Compound, Symmetry, System, Method, Remark, Result
the second transition state in the aqueous cleavage of the Si-O bond of Si(OSiH3)(OH)F-OSiH3 (a cluster model of SiO2) by water, -, "3 further explicit waters, in pure water, associative path; at this point: 3 H transfers", ωB97M-V/SMD//B3LYP-D4, -, Si-O Wiberg bond order (bond to the leaving group) 0.51; intrinsic atomic orbital charge on the central Si 1.90 e; intrinsic atomic orbital charge on the leaving O -1.00 e
rutile-phase TiO2 doped substitutionally with 1 Al in place of Ti and interstitially with 1 H per 8 formula units, -, "fully strained single-domain (110) epilayer on SnO2, lowest-energy configuration sampled, SG P1, axes as in ideal rutile, a ≤ b, at 0 K and constant strain", DFT-PBEsol, "the same calculation in r2SCAN+rVV10 missed its lab check; the cell is polar, so this may be a frozen ferroelectric's response; undoped rutile TiO2 comes out much too soft", mean static permittivity 55.4; static permittivity normal to the film 58.1; static permittivity along a 56.9; static permittivity along b 54.3; static permittivity along c 54.9
gaseous ZnMe(hmds), -, hmds: bis(trimethylsilyl)amido, PBE0-D3(BJ), -, Zn-C distance (centre to ligand) 1.911 Å; Zn-N distance (centre to ligand) 1.828 Å; intrinsic atomic orbital charge on the central Zn 1.26 e; Bader charge on the central Zn 0.94 e
a-InGaZnO4 obtained at a quenching rate of 270 K ps⁻¹, -, "O atom (bonded to 1 In, 1 Ga and 1 Zn; 2.75 Å from the defect) at interstitial H (charge -1; as H on metal; nearest metals Ga at 1.5 Å, Zn at 2.5 Å, In at 2.6 Å, Zn at 2.9 Å and In at 3.3 Å)", DFT (r2SCAN), such values missed their lab check; a learned potential made the glass; usually not the lowest form at this charge, quadrupole coupling C_Q of ¹⁷O -5.83 MHz; field-gradient asymmetry η 0.66
cubic InSb, F-43m, under [100] uniaxial tensile stress, DFT (r2SCAN), -, volume change (at 1% tensile strain) 0.3 %; volume change (at 2.5% tensile strain) 0.8 %; volume change (at 5% tensile strain) 1.7 %; volume change (at 7.5% tensile strain) 2.6 %; volume change (at 10% tensile strain) 3.6 %; volume change (at 12.5% tensile strain) 4.7 %
bare Ir(111), -, "Cl atom (bonded to Si, and to Ir of the surface; Cl-Si 2.18 Å, Cl-surface Ir 2.49 Å) of intact adsorbed SiHCl3, coverage 0.98 per nm²", r2SCAN on r2SCAN+rVV10 geometries, "partly dissociated, with a bond stretched by over 18%; at best metastable, as a reacted form is lower", "Bader charge of Cl (ground state) -0.61 e; Bader charge of Cl (with the core hole, counting its charge) -0.06 e; adsorbate's gain of Bader electrons with the core hole (which overstates the charge transfer) 0.70"
orthorhombic LiCa2Ge3, Pnnm, "crystal structure from r2SCAN, cell edges c, a, b in order of increasing length", r2SCAN with spin–orbit coupling + Boltzmann transport with a constant mean free path, "the same calculation in r2SCAN missed its lab check; so anisotropic that a polycrystal's value can lie far from the mean; numerically unsure, as it hardly conducts in one direction", apparent carrier density from the size of the mean Hall coefficient at 295 K 0.685 ×10²² cm⁻³
gas-phase dissociative ionization e⁻ + WO(NMe2)2 → W(NMe2)2 + O⁺ + 2 e⁻, -, -, B2GP-PLYP-D3(BJ)//ωB97X-D3(BJ), not checked against measurements; a ground state's spin is unsure, thermochemical threshold energy at 0 K 21.81 eV
zinc blende GaP, -, "point defect Va_P, charge +2, spin 1/2, about C3v symmetry, nucleus: Ga with 4 P at 2.35 to 2.40 Å, 6.84 Å from the atom with the most spin, mean of 3 alike", PBEsol on HSE06 geometries, "this charge is never the stable one; rough, as it's sensitive to the k-mesh; the isotropic part lacks core polarization", isotropic ⁶⁹Ga hyperfine coupling a 7.12 MHz; axial ⁶⁹Ga hyperfine coupling b (A∥ = a + 2b) 1.21 MHz
"thermal ALD of Rh on Rh(111) from RhCp(CO)2, then CH3CH2I, then H2", -, "doses: 10 Pa for 2 s then 100 Pa for 10 s then 100 Pa for 10 s, with 5 s purges", a mean-field microkinetic model on RPBE//rev-vdW-DF2 (worse than guessing on published processes), "this model missed its lab check; the model has no sink for the precursor's carbon, so any that stays limits growth; no growth of Rh, with solid C favoured; that may be false, as this functional puts deposition too far uphill; not yet steady; a gap in growth may be false, as a full layer can jam in the model", net Rh growth per cycle (200 °C) 0.021 atoms/nm²
amorphous In-Ga-Zn oxide (In:Ga:Zn = 2:1:1), -, "O atom (bonded to 4 In at 2.07 to 2.33 Å), defect-free, quenched sample 6", LAK on r2SCAN geometries, "such values missed their lab check; a learned potential made the glass; the sign means little, as η is near 1", quadrupole coupling C_Q of ¹⁷O -2.44 MHz
NiSi2(111) slab with one I atom substituted at the Ni site 3.8 Å below its Si-terminated surface, -, structural relaxation displaces iodine from the site, BEEF-vdW on rescaled rev-vdW-DF2 geometries, "the same calculation in rev-vdW-DF2 missed its lab check on pure metals; a host atom moved far off its site; metastable, as a structure with a displaced host atom lies lower", "substitution energy (I taken from gaseous HI minus ½ H2, Ni returned to ferromagnetic solid Ni) 6.25 eV"